PBE0-D3(BJ) run on gas-phase reaction HfCl3(NHtBu) → HfCl3(NH2) + Me2C=CH2 finished: imaginary frequency of the transition state (absolute value) = 925 cm-1, dTS(C-H), breaking bond = 1.184 Å, dTS(N-C), breaking bond = 2.592 Å, forming N-H bond length in the transition state = 1.747 Å
TASK on r²SCAN geometries run on 3C-SiC (F-43m) with N on 1.56% of the C sites (7.6×10²⁰ cm⁻³), periodic array of neutral dopants, at the undoped r2SCAN lattice, no spin-orbit coupling (remark: not checked against measurements) finished: electron–dopant scattering potential (rms matrix element × cell volume) for states 1.44 Å⁻¹ apart and 0.00 eV from the band edge = 55 eV Å³
scalar-relativistic Hartree-Fock run on isolated system of one neutral beryllium atom and one neutral germanium atom, lowest electronic state found, head-on collision, by centre-of-mass energy (remark: not checked against measurements) finished: minimum internuclear distance at a collision energy of 1 eV = 1.718 Å, minimum internuclear distance at a collision energy of 3 eV = 1.559 Å, minimum internuclear distance at a collision energy of 10 eV = 1.298 Å, minimum internuclear distance at a collision energy of 30 eV = 0.994 Å, minimum internuclear distance at a collision energy of 100 eV = 0.703 Å, minimum internuclear distance at a collision energy of 300 eV = 0.501 Å
GGA-PBEsol run on hydroxylated m-HfO2(-111) (2.3 terminal OH and 2.3 μ-OH per nm²), band of the O-H stretch of hydrogen-bonded OH bonded to two Hf (2 modes per cell) at the reacting site before the step O-H* + SiMe3(NMe2) → O-SiMe3* + HNMe2, 1.3 nm² cell (remark: not checked against measurements; rough, from few k-points) finished: IR intensity per cell summed over both in-plane directions = 5000 km/mol
r²SCAN (VASP) run on boron arsenide (F-43m), P_As at the (111) CTB, a rotation twin, charge 0, relative to its site in the bulk (remark: not checked against measurements) finished: site energy at 1.1 Å from the fault center toward the cation face (hexagonal stacking) = 0.038 eV, relative energy of the site in a cubic-stacked layer 1.7 Å from the fault centre towards the anion-terminated face = 0.001 eV, relative energy of the site with local cubic stacking 3.8 Å from the fault midplane on the cation-face side = -0.002 eV, relative energy of the site in a cubic-stacked layer 4.5 Å from the fault centre towards the anion-terminated face = 0.000 eV, relative energy of the site with local cubic stacking 6.6 Å from the fault midplane on the cation-face side = 0.000 eV
LAK ΔSCF on r²SCAN geometries run on amorphous In-Ga-Zn oxide (In:Ga:Zn = 2:1:3), defect-free, quenched sample 2 (remark: such values missed their lab check; a learned potential made the glass) finished: change in the average core-level separation Eb(O 1s) − Eb(In 3d) compared with the In2O3 crystal = -0.01 eV, shift of the average ΔBE (O 1s − Ga 2p) from its value in crystalline β-Ga2O3 = -0.36 eV, change in the average core-level separation Eb(O 1s) − Eb(Zn 2p) compared with the ZnO crystal = -0.32 eV
rev-vdW-DF2 run on lone titanium atom on a free-standing one-layer 1H-NbS2 membrane with one vacant S column (two S atoms missing), at the transition state for passing through finished: normal distance to the central plane of the 2D layer = 1.38 Å, Bader partial charge of titanium = 1.05 e, Hirshfeld moment on Ti = 0.38 μ_B, total spin magnetic moment = 0.55 μ_B, shortest Ti–S distance d_min = 2.31 Å, shortest Ti–Nb distance d_min = 2.77 Å
LAK on r²SCAN geometries run on amorphous Ga-Zn oxide (Ga:Zn = 1:2), O atom (bonded to 4 Zn at 1.85 to 2.02 Å), defect-free, quenched sample 1 (remark: such values missed their lab check; a learned potential made the glass) finished: ¹⁷O C_Q = 2.04 MHz
ωB97X-D3(BJ) run on gaseous AlFCl2, name: dichlorofluoroaluminium finished: Al–F distance = 1.638 Å, distance between the central Al atom and a coordinating Cl atom = 2.063 Å, chlorine–aluminum–chlorine angle = 121 deg, Cl-Al-F bond angle = 119 deg
a collision-limit estimate on r²SCAN-D4//PBE0-D3(BJ) run on the gas-phase reaction InMe2(NEt2) → InMe(NEt2) + Me (remark: not checked against measurements) finished: log10 of an upper bound on the high-pressure rate constant in s⁻¹ at 200 °C = -7.7, log10 of an upper bound on the high-pressure rate constant in s⁻¹ at 300 °C = -3.1, log10 of an upper bound on the high-pressure rate constant in s⁻¹ at 400 °C = 0.1
r²SCAN run on wurtzite AlN alloyed with Lu at 33.3% of the cation sites, (0001) film at -3% biaxial strain, one quasi-random Al32Lu16N48 cell, lowest unconstrained path found for polarization reversal in 48 formula units (remark: not checked against measurements) finished: barrier height for polarization switching = 42.9 meV per formula unit
DFT-LDA run on perovskite-phase CaZrO3, (111) film at 0% biaxial strain, space group P21/c (remark: not checked against measurements) finished: strain energy E_strain relative to the zero-stress cell = 13.0 meV per formula unit, average in-plane normal stress (positive in tension) = 1.8 GPa
r²SCAN on r²SCAN+rVV10 geometries run on a free-standing (10-10) film of 6 cation layers cut from wurtzite (P63mc) AlN, 2×1 cell, with 1 H2O taken up on each face per 31 Å² cell (remark: not checked against measurements; sensitive to the arrangement of H) finished: absolute vacuum-level difference between the two surfaces = 0.00 eV
PBEsol ΔSCF on r²SCAN+rVV10 geometries run on uncovered (111) face of copper, surface Cu atom (bonded to 9 Cu, and to N of the adsorbate; 0.2 Å above the adsorbate-free surface's top heavy atom) beside reacted (3-dimethylaminopropyl)dimethylindium (split into C6H15InN (on Cu) and CH3 (on Cu)), coverage 1.14 per nm² (remark: its lab check passed, but had no case like this; other products may be lower) finished: Cu 2p3/2 XPS peak position on a Fermi-referenced binding-energy scale calibrated with one measured line = 932.43 eV, Cu 2p3/2 binding energy shift relative to the substrate peak = -0.38 eV
r²SCAN run on rhombohedral perovskite LAO, V_O center, in its lowest form at each charge (remark: not checked against measurements) finished: donor level (0/1+) above Ev = 3.18 eV
r²SCAN ΔSCF on r²SCAN+rVV10 geometries run on non-crystalline SiO2 carrying 4.1 Si-CH3 terminations per nm² of surface, O atom (in C4H8O; bonded to C, and to Si of the surface) of reacted butanal (turned into C5H11O (with CH3 from the slab, on Si)), coverage 0.69 per nm² (remark: not checked against measurements; one small patch, and a learned potential made the glass; other products may be lower) finished: core-level O 1s binding-energy shift (relative to O bonded to C in gaseous butanal) = -1.47 eV, initial-state part of the O 1s shift (relative to O bonded to C in gaseous butanal) = -0.26 eV, final-state (screening) part of the O 1s shift (relative to O bonded to C in gaseous butanal) = -1.21 eV